First-principles data

At the r²SCAN+rVV10 level, the ligand transfer F* + HfCl4 → Cl* + HfFCl3, which hands Cl to a top Li atom (originally bonded to 5 F) on (100) LiF surface (simulation cell with a 1.18 nm² cross-section parallel to the surface) shows a bond distance of the new Cl–Li bond in the final state of 2.37 Å.